Calculated properties

NO adsorbed on hydroxylated bixbyite Y2O3(111), with 3.1 bridging OH per nm², coverage 0.52 per nm², intact / r2SCAN+rVV10 / shortest adsorbate–surface N–Y distance 2.53 Å / shortest adsorbate–surface O–Y distance 2.39 Å / shortest adsorbate–surface N–O distance 1.55 Å / largest N-O bond length change, adsorbed minus free molecule 0.123 Å